DFT results

With r2SCAN, we obtain for Sc3LuLi4C2O4 [R3m] a static dielectric constant of 47.5.
Calculations on Mo2HfO8 [P-3m1] with HSE06 yield a mean hole mass within the layers in HSE06 of 4.43 mₑ.
With r2SCAN+rVV10, we obtain for AgTlI2 [I4/mcm] a net magnetic moment of 0.00 μB/atom.
Calculations on ScGaTi2TaSbO12 [Cm] with r2SCAN yield a shear modulus of 105 GPa and a Young's modulus of 269 GPa.